Simulation summary

compound, symmetry, case, functional, lattice constant a [Å], mean distance from the doped site to its 3 nearest neighbours [Å], change in volume per atom [%]
GeS, R3m, "Sb_S defect, under -3% of biaxial strain in the (0001) plane, 12.5% Sb", PBE, 3.684, 2.726, 6.249